Simulation summary

[rSCAN] CrB-type NbB: density of states within about 0.2 eV of the Fermi level = 0.230 states/eV per atom, mean Fermi velocity = 6.118 10⁵ m/s
[MN15-L] Co1 Pd1 (No. 166), at p = 3 GPa: density of states within about 0.2 eV of the Fermi level = 0.880 states/eV per atom, mean Fermi velocity = 4.179 10⁵ m/s, spin polarisation near the Fermi level = -75.29 %, largest spin moment on one atom = 2.198 μB; vs experiment: Co1 Pd1 (phase not stated) at ambient pressure: ordered moment 2 μB (for Co, neutron diffraction)
[GGA-PBEsol] B4 Fe2 V1 (No. 71): density of states within about 0.2 eV of the Fermi level = 0.580 states/eV per atom, spin polarisation near the Fermi level = -56.73 %, largest spin moment on one atom = 1.143 μB
[HSE03] Ba1 Ni1 Pb2 (No. 63): density of states within about 0.2 eV of the Fermi level = 0.547 states/eV per atom
[r²SCAN+D3(BJ)] Au1 S1 (No. 194): density of states within about 0.2 eV of the Fermi level = 0.654 states/eV per atom, mean Fermi velocity = 4.971 10⁵ m/s, energy relative to the P21/c structure = 371.5 meV/atom
[BEEF-vdW] purple plague (AuAl2) (Fm-3m), +2% biaxial strain in the (111) plane: density of states within about 0.2 eV of the Fermi level = 0.316 states/eV per atom, mean Fermi velocity = 10.51 10⁵ m/s, energy relative to the unstrained cell = 7.053 meV/atom, mean in-plane stress, positive in tension = 3.312 GPa
[rSCAN] Cr1 Mn2 Pt1 (No. 225), constrained to the CrMn₂Co lattice (remark: doubtful): density of states within about 0.2 eV of the Fermi level = 0.627 states/eV per atom, mean Fermi velocity = 3.484 10⁵ m/s, spin polarisation near the Fermi level = 28.60 %, largest spin moment on one atom = 3.753 μB
[r²SCAN] Cu1 Mn4 V5 (No. 123): density of states within about 0.2 eV of the Fermi level = 0.519 states/eV per atom